DFT results

Crystal	Space group	System	Method	Remark	Result
α-Al2O3	R-3c	interstitial Mo, in the growth that favours it most, with chemical potentials relative to the elements of 0 eV for Mo	r2SCAN with HSE06 band edges	a lower state may be missing; an unsure finite-size correction; not checked against measurements	formation energy at the VBM for charge state +6 -8.44 eV; formation energy at the VBM for charge state +2 0.63 eV
β-silicon nitride	-	V_N–V_Si, charge +1, spin 1, on the N site with 3 Si at a mean 1.73 Å, about C1 symmetry, nucleus: N with 2 Si at 1.64 Å, 3.09 Å from the atom with the most spin	PBEsol on HSE06 geometries	-	a_iso(¹⁴N) 15.3 MHz; nitrogen-14 anisotropic hyperfine parameter (A∥ − a)/2 3.32 MHz; C_Q(¹⁴N) -0.96 MHz; spin-up minus spin-down electron count in the atom's Voronoi cell 0.223 electrons
ZnEt2 adsorbed on bare Ta(110)	-	coverage 0.81 per nm², reacted: split into ZnC2H5 (on Ta) and C2H5 (on Ta), 1 Zn-C bond opened	rev-vdW-DF2	the same calculation in r2SCAN+rVV10 missed its lab check; other products may be lower	adsorption energy with surface reaction, referenced to the gas-phase molecule (exothermic negative) -2.66 eV
wurtzite zinc oxide	-	Si_Zn–V_Zn, in the q = 0 charge state	r2SCAN	-	Bader charge of one O atom 1.1 Å from the defect center -1.49 e; q_Bader(O) averaged over 2 atoms 2.3 Å from the defect center -1.49 e; q_Bader(Zn) averaged over 2 atoms 2.7 Å from the defect center 1.29 e; Bader charge of one O atom 2.7 Å from the defect center -1.23 e; Bader charge of one Zn atom 2.8 Å from the defect center 1.27 e; Bader charge of one O atom 2.8 Å from the defect center -1.24 e
gaseous TaCl4(OSiH3)⁺	-	doublet, cation of: tetrachloro(siloxo)tantalum	ωB97X-D3(BJ)	-	largest Cl–Ta–O bond angle 106 °
pristine TiN(100)	-	ordered monolayer of the amine C8H19N (R-NH2 → RNH2*, R = octyl), molecules packed at 4.48 per nm², 2 to a cell	rev-vdW-DF2	-	gauche defect count of the molecular tails 0 per cell; average number of bonds formed with the substrate 1 per molecule; average distance from the adsorbate's N to the surface Ti atoms it is bonded to 2.32 angstrom
bare cubic TaN(100), distorted	-	O atom (bonded to H and C, and to Ta of the surface) of intact adsorbed MeOH, coverage 0.65 per nm²	r2SCAN on r2SCAN+rVV10 geometries	the thin slab distorts; the surface is metastable, as it has a lower form	ground-state q_Bader(O) -1.22 e; Bader charge of O with the core hole (hole charge included) -0.81 e; core-hole-induced increase in the adsorbate's Bader electron count (overestimates CT) 0.52
single missing O atom in a stack of monoclinic HfO2(010) between two TiN(001) electrodes with 3.7 further O atoms per nm²	-	in m-HfO2, 9.6 Å from the outermost atomic plane of the electrode at interface 1, coordinated by 4 Hf, 9.4×10¹³ cm⁻²	r2SCAN	one site in one model; includes a wider rearrangement of the stack; not checked against measurements	formation energy with E_F at the electrode Fermi level, relative to O2 molecules 6.64 eV; energy to scavenge this O into the electrode by exchange with an inner N, which moves towards or into the interface (ΔE < 0 favourable) 7.56 eV; oxygen scavenging energy of this site, with the O filling an existing N vacancy of the electrode (negative = favorable) 2.29 eV; ΔE for O transfer from this site to the nearest interface (negative = exothermic) 4.32 eV
F-43m phase of GaAs with Si-for-Ga substitution at 6.25% of the Ga positions (doping level 1.4×10²¹ cm⁻³)	-	neutral dopants in a periodic supercell, undoped r2SCAN lattice parameters, without SOC	TASK on r2SCAN geometries	not checked against measurements	energy of the L valley above the CBM (undoped) 0.340 eV; conduction valley shift (E_L − E_c)_doped − (E_L − E_c)_undoped -0.015 eV
ZrSi2 (zirconium disilicide)	Cmcm	V_Si defect, Si 4c site with nearest-neighbor Si at 2.60 Å	r2SCAN + dilute-defect thermodynamics	not checked against measurements	E_f,eff (low T, stoichiometric composition) 1.51 eV
a free-standing (112) film of 8 cation layers cut from tetragonal (P42/nmc) ZrO2	-	indexed on a 3.6 × 3.6 × 5.2 Å cell, 1×2 cell, bare	one-shot HSE06 on r2SCAN+rVV10 orbitals and geometries	this method missed its lab check; it may have no barrier to the lower form; only metastable; the k-mesh can miss a band edge	depth of the bulk valence band maximum below the higher of the two surface vacuum levels 7.75 eV; ionisation energy I from bulk E_v at the face with lower E_vac 7.43 eV
adsorbed ruthenium cluster of 5 atoms on clean α-MoO3(010)	-	unreacted adsorbed state	rev-vdW-DF2	the same calculation in r2SCAN+rVV10 missed its lab check; may include a change of the surface itself; an atom lies within the surface	energy of the heaped or upright form less the flat-lying form 0.47 eV